The reaction O-H* + Ru(tmm)(CO)3 → O-Ru(CO)3(tmm·H)* (Ru(tmm)(CO)3 = tricarbonyl(trimethylenemethane)ruthenium) at a full inhibitor layer of butanoic acid (bound by nPrCOOH + OH* → C4H7O2* + H2O; 0.7 per nm²) on methylated a-SiO2 (SiOCH model) with 2.8 Si-CH3 and 1.4 OH per nm² (1.45 nm² cell, gas at 10 Pa) was studied in transition-state theory on rev-vdW-DF2//r²SCAN+rVV10 (remark: not checked against measurements; one patch of a glass that a learned potential made; the slab may have a lower form; with estimated vibrations), where its log10 of the forward rate constant from the adsorbed state (s⁻¹) at 250 °C equals -11.4.